Relaxed structures from a DFT study of GaAlAs2 (P-4m2) with Be on 3.12% of the Al sites (3.4×10²⁰ cm⁻³); ordered alloy, periodic array of neutral dopants, at the undoped r2SCAN lattice

They can include metastable forms, forms that only their symmetry keeps from distorting, and reference structures, such as a clean host or a free molecule. Many lattices were held, and may come from another functional.

A doped cell (31 Al, 64 As, 1 Be and 32 Ga atoms), relaxed in r2SCAN on the undoped crystal's lattice:
128
Lattice="8.0284 8.0284 11.3381 8.0284 -8.0284 -11.3381 -8.0284 8.0284 -11.3381" pbc="T T T"
Al 2.007 -1.957 -19.821
As 2.007 0.123 -18.523
Ga 4.009 -4.009 -17.007
Ga 0.05 0.009 -17.048
Ga 3.964 0.009 -17.048
As 4.01 -1.995 -15.596
As 0.002 2.007 -15.598
As 4.012 2.007 -15.598
Al 6.018 -2.011 -14.173
Al -2 2.007 -14.18
Al 2.007 2.007 -14.184
Al 6.014 2.007 -14.18
As 2.007 0 -12.765
As 6.022 0 -12.761
As -2.008 4.014 -12.761
As 2.007 4.014 -12.765
As 6.022 4.014 -12.761
As 6.033 -4.018 -12.75
Ga 8.037 -7.979 -11.298
Ga 8.037 -4.064 -11.298
Ga 4.019 -4.019 -11.338
Ga 0.001 -0.002 -11.341
Ga 4.013 -0.002 -11.341
Ga 8.028 -0.011 -11.332
Ga -4.014 4.025 -11.332
Ga 0.001 4.016 -11.341
Ga 4.013 4.016 -11.341
Ga 8.028 4.025 -11.332
As 4.016 -2.008 -9.917
As 8.034 -2.018 -9.914
As -0.001 2.007 -9.917
As 4.015 2.007 -9.917
As 8.029 2.007 -9.918
As -4.019 6.032 -9.914
As -0.002 6.023 -9.917
As 4.016 6.023 -9.917
As 8.034 6.032 -9.914
As 8.151 -6.021 -9.822
Al 6.072 -6.021 -8.524
Al 10.035 -2.057 -8.483
Al 2.007 -2.008 -8.505
Al 6.027 -2.013 -8.504
Al -2.008 2.007 -8.502
Al 2.007 2.007 -8.504
Al 6.023 2.007 -8.502
Al -2.013 6.027 -8.504
Al 2.007 6.023 -8.505
Al 6.027 6.027 -8.504
As 10.035 -4.137 -7.185
As 6.032 -4.019 -7.093
As 2.007 -0.001 -7.09
As 6.023 -0.002 -7.091
As 10.035 -0.014 -7.098
As -2.008 4.016 -7.091
As 2.007 4.015 -7.09
As 6.023 4.016 -7.091
As 10.035 4.028 -7.098
As -2.018 8.034 -7.093
As 2.007 8.029 -7.09
As 6.032 8.034 -7.093
Ga 4.025 -4.014 -5.675
Ga 8.078 -4.023 -5.71
Ga 11.993 -4.023 -5.71
Ga -0.002 0.001 -5.667
Ga 4.016 0.001 -5.667
Ga 8.034 -0.005 -5.669
Ga 12.037 -0.005 -5.669
Ga -0.002 4.013 -5.667
Ga 4.016 4.013 -5.667
Ga 8.034 4.019 -5.669
Ga -0.011 8.028 -5.675
Ga 4.025 8.028 -5.675
As 8.032 -2.019 -4.258
As 12.039 -2.019 -4.258
As 8.032 6.033 -4.257
As 4.014 -2.008 -4.246
As 0 2.007 -4.242
As 4.014 2.007 -4.242
As 8.029 2.007 -4.249
As 12.042 2.007 -4.249
As 0 6.022 -4.246
As 4.014 6.022 -4.246
As -0.001 10.035 -4.249
As 4.015 10.035 -4.249
Al 2.007 -2 -2.827
Al 6.025 -2.004 -2.835
Al 10.035 -2.004 -2.84
Al 14.046 -2.004 -2.835
Al 2.007 2.007 -2.823
Al 6.024 2.007 -2.829
Al 10.035 2.007 -2.835
Al 14.047 2.007 -2.829
Al 2.007 6.014 -2.827
Al 6.025 6.018 -2.835
Al 10.035 6.019 -2.84
Al 2.007 10.035 -2.835
As 2.007 0.002 -1.41
As 6.01 0.004 -1.412
As 10.035 0 -1.42
As 14.061 0.004 -1.412
As 2.007 4.012 -1.41
As 6.01 4.01 -1.412
As 10.035 4.014 -1.42
As 2.007 8.028 -1.42
As 6.021 8.028 -1.423
As 2.007 12.043 -1.42
Ga 4.005 0.05 0.041
Ga 8.024 0.005 0
Ga 12.047 0.005 0
Ga 4.005 3.964 0.041
Ga 8.024 4.009 0
Ga 4.014 8.018 0.006
As 8.015 2.007 1.429
As 12.056 2.007 1.429
As 4.009 6.011 1.424
As 8.027 6.02 1.422
As 4.014 10.035 1.421
As 3.891 2.007 1.516
Be 2.007 2.007 2.835
Al 5.971 2.007 2.814
Al 10.035 2.007 2.833
Al 6.016 6.016 2.835
Al 2.007 10.035 2.836
As 6.011 4.009 4.245
As 10.035 4.014 4.248
As 6.02 8.027 4.247
Ga 8.018 4.014 5.663
As 8.028 6.021 7.092
